galena (lead monosulfide), Si<sub>Pb</sub> | DD-RSH-CAM + a hydrogenic model with r2SCAN's band mass (remark: spin-orbit coupling matters here, and is left out; this method missed its lab check) | (+2/+1) level relative to the valence band maximum: 0.59 eV | (+2/+1) level's depth below the conduction band minimum: 0.00 eV | (+1/0) level relative to the valence band maximum: 0.59 eV | (+1/0) level's depth below the conduction band minimum: 0.00 eV
diffusion of the pair of substitutional Ag and a vacancy on Si sites along the (114)[1-10] symmetric tilt grain boundary in C11b WSi2 | RPBE (remark: not checked against measurements) | migration activation energy E<sub>a</sub>,m parallel to [1-10]: 1.73 eV | migration activation energy E<sub>a</sub>,m parallel to [22-1]: 3.39 eV | migration barrier along the easiest direction, referenced to bulk: 1.01 eV
Zn monomer on Cu(110) | r2SCAN+rVV10 (remark: this method missed its lab check on metal adatoms) | adatom binding energy relative to the free atom (negative = bound): -1.939 eV
gallium monoarsenide, (O<sub>As</sub>–S<sub>As</sub>) defect complex, charge +1, spin 1/2, about Cs symmetry, nucleus: Ga with 2 As at 2.48 Å and 1 S at 2.50 Å, with the most spin | DFT-HSE06 (remark: this charge is never the stable one) | ∫(ρ↑ − ρ↓) dV over the atom's Voronoi cell: 0.426 electrons | integrated s spin density inside the atomic PAW sphere: 0.163 electrons | p-projected spin magnetization within the atom's PAW sphere: 0.181 electrons | d contribution to the site's PAW-sphere spin magnetisation: -0.001 electrons
reconstructed amorphous Al<sub>2</sub>O<sub>3</sub> with OH, plus 0.9 HF per nm², recoil ejection of F from the surface, kick along the outward normal to the F atom, which has 1 F-Al bond to the surface and lies 0.72 Å below the highest atom, 1.11 nm² cell at 0 K | PBEsol on r2SCAN geometries (remark: not checked against measurements; a learned potential made the glass) | energy to remove a neutral F atom to infinity without relaxation: 7.37 eV
hydroxylated α-cristobalite SiO<sub>2</sub>(101) (single silanols, 4.9 OH/nm²), band of the C-C stretch of CH3 bonded to C (mixed with the N-C stretch of CH3 bonded to N; the higher in wavenumber of 2 such; 3 modes per cell) at the reacting site after the step O-H* + Hf(NEtMe)4 → O-Hf(NEtMe)3* + HNEtMe, 1.6 nm² cell | r2SCAN+rVV10 (remark: such values missed their lab check in r2SCAN+rVV10; the product may have lower forms) | intensity-weighted average harmonic wavenumber: 1052 cm^-1
aqueous cleavage of the Si-Si bond of SiH(NH2)2-SiH3 (a cluster model of silicon-rich nitride) by water, 3 further explicit waters, in pure water, associative path | DLPNO-CCSD(T)/CBS//B3LYP-D4 plus ωB97M-V/SMD solvation (remark: this method missed its lab check) | Gibbs free energy of the reactant complex relative to the separated reactants at 25 °C: 19.7 kJ mol⁻¹ | ΔG(separated reactants → TS1) for Si-O formation with 2 H transfers at 25 °C: 85.3 kJ mol⁻¹ | free energy of intermediate 1 (adduct) at 25 °C with respect to the separated reactants: -2.5 kJ mol⁻¹ | TS2 free energy referenced to the free reactants (H-transfer step, T = 25 °C): 31.0 kJ mol⁻¹ | ΔG(separated reactants → adduct Int2) at 25 °C: 10.2 kJ mol⁻¹ | TS3 free energy referenced to the free reactants (Si-O bond making, 25 °C): 48.9 kJ mol⁻¹
gaseous FeCpCl, name: chloro(cyclopentadienyl)iron | G0W0@ωB97X-D3(BJ)//ωB97X-D3(BJ) (remark: not checked against measurements) | BE of occupied level 1 (levels counted from the highest, degeneracies grouped): 8.7 eV | BE of occupied level 2 (levels counted from the highest, degeneracies grouped): 8.7 eV | BE of occupied level 3 (levels counted from the highest, degeneracies grouped): 9.7 eV | BE of occupied level 4 (levels counted from the highest, degeneracies grouped): 10.9 eV | BE of occupied level 5 (levels counted from the highest, degeneracies grouped): 11.2 eV | BE of occupied level 6 (levels counted from the highest, degeneracies grouped): 11.4 eV
GaMe3 adsorbed on fluorinated bixbyite Y2O3(111), with 9.3 F per nm², coverage 0.52 per nm², intact | ωB97M-V//r2SCAN+rVV10 (remark: not checked against measurements; one of several forms of this termination) | adsorption energy (negative if bound): -1.49 eV
gaseous CaH, name: calcium monohydride | binary-encounter-Bethe (BEB) theory on G0W0 levels//ωB97X-D3(BJ) (remark: this method missed its lab check) | peak total electron-impact ionisation cross-section: 6.70 Å²
zinc-blende CdTe (F-43m), As on Te's site next to Cl on Te's site, charge 0 | DFT-r2SCAN | Bader partial charge q on one cadmium atom lying 2.0 Å from the defect center: 0.56 e | mean Bader charge per atom for 2 Cd atoms lying 3.5 Å from the defect center: 0.58 e | mean Bader charge per atom for 2 Cd atoms lying 3.6 Å from the defect center: 0.69 e | mean Bader charge per atom for 2 Te atoms lying 3.8 Å from the defect center: -0.59 e | Bader charge of one Cd atom 4.9 Å from the defect center (lower value of the 2 types at that distance): 0.57 e | Bader charge of one Cd atom 4.9 Å from the defect center (higher value of the 2 types at that distance): 0.69 e
the reaction Rh(acac)3* → Rh(acac)2* + acac* on Rh(111) precovered with 5.7 CO per nm², 1.57 nm² cell, acac: acetylacetonate | optB88-vdW//rev-vdW-DF2 (remark: the same calculation in rev-vdW-DF2 missed its lab check on clean surfaces' barriers; the saddle has no imaginary mode on a rigid slab; any barrier to entering the layer is left out; DFT didn't follow the whole path) | transition-state energy relative to the gas-phase reactant: -1.33 eV
N substituting for O near the a-SiO<sub>2</sub>/a-InGaZnO<sub>4</sub> interface, 1.3 Å into the amorphous InGaZnO4 from interface 1, at a site bonded to 1 Ga + 2 In | DFT-HSE06 (remark: one site in one model; this method missed its lab check) | isotropic 14N hyperfine splitting constant of the atom bearing the most spin density, in the +2 charge state: 42.4 MHz
CH<sub>3</sub>O(ads) on Ru(0001) at a preadsorbed dmpd coverage of 1.3 nm⁻², 1.59 nm² cell, dmpd: 2,4-dimethylpentadienyl | optB88-vdW//rev-vdW-DF2 (remark: the same calculation in rev-vdW-DF2 missed its lab check on clean surfaces; the clean surface's cell may differ in width) | shift in adsorption energy vs. the clean surface (positive if weaker): 0.15 eV
hexagonal lanthanum sesquioxide, Sn<sub>La</sub>, charge -2, spin 1/2, about C1 symmetry, nucleus: O with 5 La at 2.39 to 2.88 Å, 3.38 Å from the atom with the most spin | DD-PBE0 on HSE06 geometries (remark: this charge is never the stable one) | ¹⁷O isotropic hyperfine coupling constant: -8.55 MHz | electron–nuclear dipolar coupling constant T for ¹⁷O (A∥ = A<sub>iso</sub> + 2T): -2.34 MHz | quadrupolar coupling constant χ of oxygen-17: 1.52 MHz | ∫(ρ↑ − ρ↓) dV over the atom's Voronoi cell: 0.022 electrons
gas-phase SiHCl(CH<sub>3</sub>)<sub>2</sub> + Al(CH<sub>3</sub>)<sub>3</sub> ligand-exchange product complex before dissociation into SiH(CH<sub>3</sub>)<sub>3</sub> and Al(CH<sub>3</sub>)<sub>2</sub>Cl, singlet | ωB97M-V//ωB97X-D3(BJ) (remark: not checked against measurements) | H − H(separated reactants) at 298 K: -103.8 kJ mol⁻¹